Ru2OsGa3Al3 (space group P4/nmm) by r2SCAN, with independent particles → film's extinction coefficient k at 365 nm 2.43, film's refractive index n at 365 nm 4.07
Sc4NbV3Ir8Sb8 (space group C2) by r2SCAN with the gap of HSE06, with independent particles → film's extinction coefficient k at 365 nm 2.37, film's refractive index n at 365 nm 3.96